Simulation summary

Ga1 Sc2 Si2 (P4/mbm) | r2SCAN meta-GGA | ⟨ε_2^inter⟩ (800–2500 nm) 31
Al1 Ge3 Ir4 La2 (P-4m2) | r2SCAN meta-GGA | ⟨ε_2^inter⟩ (800–2500 nm) 31
Ga2 Si2 Y5 (Cmce) | r2SCAN meta-GGA | ⟨ε_2^inter⟩ (800–2500 nm) 27
Mg3 Ni1 Si3 (C2/m) | r2SCAN meta-GGA | ⟨ε_2^inter⟩ (800–2500 nm) 20
BaMgGa2 (P21/m) | r2SCAN meta-GGA | ⟨ε_2^inter⟩ (800–2500 nm) 22
CeCoGe3 (I4mm) | r2SCAN meta-GGA | ⟨ε_2^inter⟩ (800–2500 nm) 36
Ti2 V1 Zr1 (P4/mmm) | r2SCAN meta-GGA | ⟨ε_2^inter⟩ (800–2500 nm) 37
Se4 Sn4 Te1 (I4/m) | r²SCAN+rVV10 | ⟨ε_2^inter⟩ (800–2500 nm) 13
Ag1 Au4 Zn3 (P4/mmm) | r2SCAN meta-GGA | ⟨ε_2^inter⟩ (800–2500 nm) 21
Cu2 Hf1 Ti3 (P4mm) | r2SCAN meta-GGA | ⟨ε_2^inter⟩ (800–2500 nm) 42
Ba1 Ge6 (Cmcm) | r2SCAN meta-GGA | ⟨ε_2^inter⟩ (800–2500 nm) 11
Al4 Ru1 (Cm) | r2SCAN meta-GGA | ⟨ε_2^inter⟩ (800–2500 nm) 32
Ag1 Al2 Pd8 (Immm) | r2SCAN meta-GGA | ⟨ε_2^inter⟩ (800–2500 nm) 44
Al1 Au1 Ca1 (P4/nmm) | r2SCAN meta-GGA | ⟨ε_2^inter⟩ (800–2500 nm) 14
Nd1 Ru1 Si2 (P21/m) | r2SCAN meta-GGA | ⟨ε_2^inter⟩ (800–2500 nm) 22
Sn1 Y1 (Cmcm) | r2SCAN meta-GGA | ⟨ε_2^inter⟩ (800–2500 nm) 18